Simulation summary

HfO$_{2}$($\bar{1}$11) (monoclinic, chlorinated, terminal Cl 2.3/nm², bridging Cl 6.9/nm²), tricarbonyl(trimethylenemethane)ruthenium adsorbed, slab cell with a surface area of 1.31 nm² by ωB97M-V//r2SCAN+rVV10 (remark: not checked against measurements; includes the strain of a crowded layer) => molecular ΔE$_{ads}$ (negative for binding) -0.58 eV